Calculated properties

In experiments on BN (cubic, F-43m), the electron affinity is -0.3 eV. PBE0@PBE gives a sheet of BN (space group Fmm2) (1 layer thick) an EA of 0.69 eV.
In the lab, Li3Sb (hexagonal, P63/mmc) shows an electron affinity of 2.9 eV (n-type photocathode). PBE+D3 predicts that the Li₃Sb (112̄0) surface (space group P6₃/mmc) (film 4.6 angstroms in thickness) has an EA of 2.57 eV.
As measured, undoped TiO2 (rutile, P42/mnm) has a band gap of 3.0 eV (bulk). PBE predicts that a substitutional indium impurity at the titanium site (In_Ti) in TiO₂ (space group I4₁/amd) (doped at 1 in 8, biaxially strained by +2.4% in the (001) plane) has a computed widest gap in the density of states around EF of 3.545 eV and a computed electronic gap between occupied and empty levels of 0.000 eV.
PBE gives the (11-20) surface of CoCu (space group P-6m2) (4.9 Å film) a density of states N(E) averaged over approximately EF ± 0.2 eV of 1.064 states/eV per atom, an electron spin polarization in an energy window around EF of -68.70 % and a max. atomic spin moment ms of 1.803 μ_B.
PBEsol predicts that Ti₂CN (space group P4/mmm) has a compression modulus of 286 GPa.
PBE gives the (001) surface of Sc2AlN3 (space group Immm) (13.9 Å film) a valence band maximum below the vacuum level of 3.38 eV.
r2SCAN+rVV10 predicts that the (11-20) surface of MgZnO2 (space group P3m1) (4.9 Å film) has an EA of 3.28 eV.
PBEsol gives TaNbN2 (space group P-6) a unit-cell edge length a of 5.189 angstrom, a c-axis length of 5.786 angstrom, a density ρ of 11.15 g/cc, an avg. NN distance rNN of 2.075 angstrom and a mean interatomic distance between niobium and its 3 nearest neighbouring atoms of 2.119 angstrom.
PET-MAD-S 1.6 (machine-learned potential) gives Pb2Ge2Se2STe3 (space group Cm) (remark: doubtful: it relaxed to a cell whose proportions differ from the given one's by over 8%) a ΔEf of -0.20 eV per atom.
PBE predicts that the MnMgGe (001) surface (space group P4/nmm) (film 19.3 angstroms in thickness) (remark: doubtful: it includes the strain energy of another functional's geometry) has a surface energy of 0.94 J m⁻².
PBEsol predicts that a neutral Sc vacancy (site 1 of 2) in Sc4AlN5 (space group C2/m) (30-atom cell) (remark: doubtful) has a net μ_spin per cell of 0.282 μ_B and a max. atomic spin moment ms of 0.040 μ_B.
SevenNet-l3i5 (machine-learned potential) gives the FeO (101) surface (space group P4₂/mmc) (film 4.9 angstroms in thickness) (remark: not the ground state) a surface energy of 0.67 J m⁻².